DFT results

| Crystal | Space group | System | Functional | Result |
|---|---|---|---|---|
| HfTi3Si4 | Pmmm | -1% biaxial strain in the (010) plane | PBEsol | longest Hf bond length in the first coordination shell 2.891 Å; strain perpendicular to the (010) plane 1.156 % |
| monoclinic SnHfS4 | No. 12 | uniaxial [001] strain of -1.2% | PBE+D3(BJ) | longest Hf bond length in the first coordination shell 2.574 Å; average transverse strain 0.307 % |